Computed values

## monoclinic hafnium(IV) oxide (P21/c), Sc substitutional on Hf neighboring a Si substitutional on Hf, charge 0, spin 1/2, about C1 symmetry, nucleus: Si with 5 O at 1.67 to 1.84 Å, part of the defect, 1.73 Å from the atom with the most spin
r2SCAN on HSE06 geometries results
remark: a lower, rearranged state exists
net spin within the atom's Voronoi cell: -0.004 electrons

## (101) surface of α-cristobalite SiO2 with 4.9 Q³ silanols/nm², band of the antisymmetric Hf-N stretch of N bonded to two C and Hf (mixed with the rock of CH3 bonded to N; symmetric N-C stretch of CH3 bonded to N; one mode per cell) at the reacting site after the step O-H* + HfCp(NMe2)3 → O-Hf(NMe2)3* + CpH, lateral cell size 1.6 nm²
r2SCAN+rVV10 results
remark: such values missed their lab check in r2SCAN+rVV10; the product may have lower forms
ω_harm: 529 cm⁻¹
harmonic frequency with H replaced by D: 468 cm⁻¹